Computed values

| formula | system | method | remark | result |
|---|---|---|---|---|
| gas-phase reaction Ag(acnac) → Ag + acnac | acnac: 4-methylamino-3-penten-2-onato | r2SCAN-D4//PBE0-D3(BJ) | not checked against measurements | bond dissociation enthalpy (BDE) at 298 K 209.6 kJ mol⁻¹ |
| Si0.5Ge0.5(100)-p(2×2) (clean, asymmetric-dimer model) | O atom (bonded to C, and to Si of the surface) of intact adsorbed acetic acid, coverage 0.82 per nm² | PBEsol ΔSCF on r2SCAN+rVV10 geometries | not checked against measurements; one random arrangement of the alloy; less sure, as electrons probably drifted into a level that the hole pulls down | O 1s XPS chemical shift referenced to the O atom bonded to C in the free AcOH molecule 0.37 eV |
| Lu-doped wurtzite Al0.75Sc0.25N with Lu on 2.08% of cation sites | stress-free, one quasi-random Al35Sc12LuN48 cell, single domain | hybrid DFT (HSE06) | not checked against measurements | elastic constant C11 327 GPa; elastic constant C12 146 GPa; elastic constant C13 130 GPa; elastic constant C33 243 GPa; elastic constant C44 105 GPa |
| ZnO | Na at an interstitial site (Na_i), in the growth that favours it most, with chemical potentials relative to the elements of -0.66 eV for Na | r2SCAN with HSE06 band edges | a lower state may be missing; not checked against measurements | formation energy (charge +1, Fermi level at VBM) -0.76 eV; defect formation energy with E_F halfway between the VBM and CBM 0.51 eV |